Experimentally, ZrN (Fm-3m) has a bulk modulus of 248 GPa.
Task: estimate the PET-OMAD-S (machine-learned potential) result for rocksalt zirconium mononitride.
Answer: bulk modulus 240 GPa

Task: estimate the rVV10 result for C2Cl4LuSc3 (space group Pm) (remark: doubtful: it relaxed to a cell whose proportions differ from the given one's by over 8%).
Answer: bulk modulus 49 GPa

Task: estimate the DFT (PBEsol) result for As2Ge2NbZr (space group P4mm).
Answer: bulk modulus 137 GPa

Task: estimate the DFT-LDA result for ordered CdS0.8Te0.2 (space group R3m).
Answer: bulk modulus 63 GPa

Task: estimate the MACE-MPA-0 (machine-learned potential) result for CuPd2Zn6 (space group P-62m).
Answer: bulk modulus 98 GPa

Q: What does DFT (PBEsol) give for MgGeP2 (space group I-42d)?
A: The bulk modulus is 69 GPa.

Q: What does DFT (PBEsol) give for C2Ti3Zn (space group P63/mmc)?
A: The bulk modulus is 157 GPa.

Task: estimate the PET-OMAD-S (machine-learned potential) result for YScP2 (space group R-3m).
Answer: bulk modulus 91 GPa

Q: What does PBEsol+D3 give for Ba3Bi2OSr (space group Immm)?
A: The bulk modulus is 40 GPa.

Q: What does PET-OMAD-S (machine-learned potential) give for Ga4AlP5 (space group I-4m2)?
A: The bulk modulus is 79 GPa.

Q: What does PET-OMat-S (machine-learned potential) give for AlCaNi3Zn (space group P2/m)?
A: The bulk modulus is 102 GPa.

Q: What does DFT (PBEsol) give for BaPt2Cu3 (space group P6/mmm)?
A: The bulk modulus is 118 GPa.

Q: What does DFT (PBEsol) give for Sc2Te (space group P4/nmm)?
A: The bulk modulus is 61 GPa.

Task: estimate the r2SCAN meta-GGA result for CdBeSe2 (space group I-42d).
Answer: bulk modulus 64 GPa

Q: What does DFT (PBEsol) give for Ca4TeSeF4 (space group Cmmm) (remark: doubtful: it relaxed to a cell whose proportions differ from the given one's by over 8%)?
A: The bulk modulus is 62 GPa.

Task: estimate the HSE06 hybrid DFT result for CNVZr (space group R3m).
Answer: bulk modulus 286 GPa

Q: What does DFT (PBEsol) give for Mo2Ru4Si3Ti3 (space group I4/mmm)?
A: The bulk modulus is 246 GPa.

Q: What does DFT (PBEsol) give for ordered Cs0.8K0.2H (space group R-3m)?
A: The bulk modulus is 11 GPa.

Task: estimate the HSE12 result for BaCuGe3 (space group I4mm).
Answer: bulk modulus 64 GPa

Task: estimate the DFT (PBEsol) result for ordered In2Si0.5Ge1.5O7 (space group P1).
Answer: bulk modulus 129 GPa

Q: What does SevenNet-l3i5 (machine-learned potential) give for Cu6TeSe6 (space group R-3m)?
A: The bulk modulus is 39 GPa.

Task: estimate the DFT (PBEsol) result for O3SrZn2 (space group Immm).
Answer: bulk modulus 132 GPa

Q: What does PET-OMat-S (machine-learned potential) give for GaTiZr4 (space group P4/mmm)?
A: The bulk modulus is 91 GPa.

Q: What does MACE-MPA-0 (machine-learned potential) give for Ba2CuNPt (space group P4/mmm)?
A: The bulk modulus is 45 GPa.

Q: What does HSE12s give for CaLaRu2Sn2 (space group P4mm)?
A: The bulk modulus is 71 GPa.

Q: What does HSE06 hybrid DFT give for La2MgNPt (space group P4/mmm)?
A: The bulk modulus is 90 GPa.

Task: estimate the SevenNet-l3i5 (machine-learned potential) result for C2Si2Ti3V (space group Pmm2).
Answer: bulk modulus 166 GPa

Task: estimate the DFT (PBEsol) result for VCo5 (space group Cmmm) (remark: doubtful).
Answer: bulk modulus 235 GPa

Q: What does DFT (PBEsol) give for Cd5S5SeZn (space group P3m1)?
A: The bulk modulus is 62 GPa.

Task: estimate the DFT (PBEsol) result for K5AuCl4 (space group C2/m).
Answer: bulk modulus 17 GPa

Task: estimate the MACE-MPA-0 (machine-learned potential) result for InYZr (space group I4mm).
Answer: bulk modulus 68 GPa

Q: What does MACE-MPA-0 (machine-learned potential) give for W2RhNi (space group Pmm2)?
A: The bulk modulus is 286 GPa.